Simulation summary

According to DFT (LDA), the (11-20) surface of YNbN2 [P63/mmc] (6.3 Å film) (remark: doubtful: it includes the strain energy of another functional's geometry) has a γ_surf of 2.9 J/m^2. At the DFT (r2SCAN) level, Sn4CdHg3S8 [P-3m1] shows a computed Eg of 0.0 eV. According to revM06, chalcopyrite AlCuS2 has a computed largest energy gap near the Fermi level of 4.859 eV and a computed HOMO-LUMO gap of 4.859 eV. Experiment gives it a band gap of 3.5 eV (chalcopyrite, direct). According to DFT (LDA), the (001) face of SnAuSb [P213] (slab thickness = 13.3 Å) has a vacuum work function of 4.6 eV. According to hybrid DFT (HSE06), the (010) face of Bi2CaO4 [Fdd2] (slab thickness = 11.9 Å) (remark: doubtful: it includes the strain energy of another functional's geometry) has a γ_surf of 0.3 J/m^2. At the HISS level, a thin film exposing the (001) face of Sn2In2Mg5 (≈12-Å-thick layer, indices in the ordered crystal's lattice basis) (remark: doubtful) shows a DOS within ~0.2 eV of EF of 0.310 states/eV per atom. According to optB86b-vdW, the Sc_Ti defect (site 1 of 3) in NbTa4Ti3C4 [P3m1] (dopant: Sc, 16.7%) has a DOS within ~0.4 eV of EF of 0.693 states/eV per atom. According to DFT (r2SCAN), TiMn2S4 [Cm] has a DOS within ~0.2 eV of EF of 0.269 states/eV per atom, a spin polarization near the Fermi level of 58.87 % and a largest atomic spin magnetic moment of 4.358 μ_B. According to optPBE-vdW, the P_O defect (site 1 of 3) in a sheet of AsO2 (substituted fraction x = 1/16) (remark: doubtful) has an electron affinity of 6.5 eV. According to r2SCAN-L, the Ta_Hf defect in AlPtRhHf [I-4m2] (substituted fraction x = 1/8) has a DOS within ~0.4 eV of EF of 0.461 states/eV per atom. According to N12, W2C3 [Imm2] has a mean atomic volume of 11 A^3/atom. According to PET-OMat-S (machine-learned potential), Cr3Pt3Au2 [Cmmm] (remark: not the ground state) has a mean atomic volume of 16 A^3/atom. According to r2SCAN+D3(BJ), an atomically thin sheet of ScSiTe3 [P-31m] (1-layer slab) has a VBM depth below vacuum of 5.6 eV. According to DFT (r2SCAN), PbCd2GeP4 [I-4] has a ρ_calc of 5.280 g cm⁻³, an average distance from each atom to its closest neighbor of 2.433 Å, an a-axis length of 5.879 Å, a lattice constant c of 11.44 Å, an average distance d_avg from Ge to the 4 nearest atoms of 2.339 Å and an average distance d_avg from Pb to the 4 nearest atoms of 2.614 Å. According to DFT (PBEsol), In3Sc2YN6 [P4/mmm] has a computed largest energy gap near the Fermi level of 0.249 eV and a computed HOMO-LUMO gap of 0.249 eV. According to r2SCAN+SOC, Sr2PtIn6 [P-3m1] has a computed Eg of 0.0 eV.